amorphous Se37Sb34Ge29 by r2SCAN with HSE06's shift (remark: a learned potential made the glass; this method failed a lab check: Tauc gap, between like materials) -> calculated Tauc-plot optical bandgap 0.418 eV
amorphous Al76Zr24 oxide by r2SCAN+rVV10 (remark: a learned potential made the glass) -> mass density (ρ) 3.829 g cm⁻³, Young's modulus E 150 GPa, cation coordination number (mean) 5.06, mean bond length ⟨d⟩ 1.907 Å, formation energy per atom (E_form) -3.32 eV/atom
amorphous S65Te27Ge8 by r²SCAN (remark: a learned potential made the glass) -> DC dielectric constant 10.7
amorphous In2O3-SiO2-SnO2 (17.2 mol% SiO2 and 10.3 mol% SnO2, balance In2O3) by r²SCAN (remark: a learned potential made the glass) -> DC dielectric constant 14.6
amorphous Ti75Te25 oxide by r2SCAN with HSE06's shift (remark: a learned potential made the glass) -> calculated Tauc-plot optical bandgap 3.79 eV, refractive index n at λ = 633 nm 2.326
amorphous Co56Al19W14Zr11 by r²SCAN (remark: a learned potential made the glass) -> mass density (ρ) 9.234 g cm⁻³, average coordination number 12.4, mean bond length ⟨d⟩ 2.664 Å, formation energy per atom (E_form) -0.0319 eV/atom
amorphous In2O3-GeO2-HfO2 (32.6 mol% GeO2 and 19.3 mol% HfO2, balance In2O3) by r²SCAN (remark: a learned potential made the glass) -> DC dielectric constant 15.8
amorphous La49Zr24Sr21Hf6 oxide by r²SCAN (remark: a learned potential made the glass) -> DC dielectric constant 21.5